fluorinated monoclinic HfO2(-111), with 18.3 F per nm², surface F atom (bonded to Hf, and to Zr of the adsorbate; level with the adsorbate-free surface's top heavy atom) beside intact adsorbed ZrCp(NMe2)3, coverage 0.76 per nm²
functional: r²SCAN on r²SCAN+rVV10 geometries
remark: the surface is metastable, as it has a lower form; partly dissociated, with a bond stretched by over 18%; a bond of the surface opens
Bader charge on F in the ground state: -0.74 e
QTAIM charge of F in the presence of the core hole, including the hole's charge: -0.02 e